Computed values

Formula; Symmetry; Case; Method; Remark; Result
C4MoTi3; R-3m, no. 166; -; r2SCAN+SOC; -; electronic DOS in a window of about ±0.2 eV centered on the Fermi energy 0.262 states/eV per atom
FeCo3B4; Pm; -1.5% uniaxial strain along [010]; PBEsol; -; "electronic DOS in a window of about ±0.2 eV centered on the Fermi energy 0.535 states/eV per atom; spin polarisation in the vicinity of the Fermi level -41.87 %; maximum local spin moment 0.851 μ_B; strain energy Es 1.731 meV/atom; σ_uniaxial (tensile > 0) -4.986 GPa"
Cd2SbZr; I-4m2, no. 119; on the lattice of ZrZn2Sb; HSEsol; -; "electronic DOS in a window of about ±0.2 eV centered on the Fermi energy 0.280 states/eV per atom; avg. Fermi velocity vF 6.304 10⁵ m/s"
CoInPt6; P4/mmm, no. 123; +0.5% biaxial strain in the (001) plane; PBEsol; not the ground state; "electronic DOS in a window of about ±0.2 eV centered on the Fermi energy 1.173 states/eV per atom; spin polarisation in the vicinity of the Fermi level -24.77 %; maximum local spin moment 2.073 μ_B; magnetocrystalline anisotropy per atom (positive favours an easy axis over an easy plane) 0.008 meV/atom; magnetocrystalline anisotropy energy per unit volume (positive values favor an easy axis) 0.083 MJ/m³; orbital magnetic moment of the most magnetic element 0.024 μ_B"
Mo7Ru; Im-3m, no. 229; -; rMS-RPBEl; -; electronic DOS in a window of about ±0.2 eV centered on the Fermi energy 0.992 states/eV per atom
Fe5Ga4Mn; P4/mmm, no. 123; +1.12% shear strain between [100] and [001]; LDA; -; "electronic DOS in a window of about ±0.2 eV centered on the Fermi energy 1.219 states/eV per atom; spin polarisation in the vicinity of the Fermi level -16.97 %; maximum local spin moment 1.894 μ_B"
CuHf2V3; R-3m, no. 166; -; AM05; -; electronic DOS in a window of about ±0.2 eV centered on the Fermi energy 1.119 states/eV per atom
MgNTa3; Cmcm, no. 63; -; HSE06; -; electronic DOS in a window of about ±0.2 eV centered on the Fermi energy 0.219 states/eV per atom